| Compound | Space group | experimental value | Theory | Remark | Result |
|---|---|---|---|---|---|
| Na2LaBiS4 | C2, #5 | - | r²SCAN+rVV10 | - | magnetic moment 0.00 μB/atom |
| Ba2NdFeO5 | P21/m | - | r²SCAN+U | 4f moments left out | magnetic moment 0.00 μB/atom |
| GdTa2W2C5 | R-3m, #166 | - | r2SCAN | - | density 13.60 g/cm³; energy above competing phases 148 meV/atom; cohesive energy 7.69 eV/atom; states at Fermi level 0.28 per eV per atom |
| Sr2Sb2O7 weberite | - | band gap 4.0 eV (weberite) | HSE06 | - | calculated least direct gap 3.74 eV; calculated band gap with spin-orbit coupling 3.42 eV; density 5.90 g/cm³; energy above competing phases -42 meV/atom |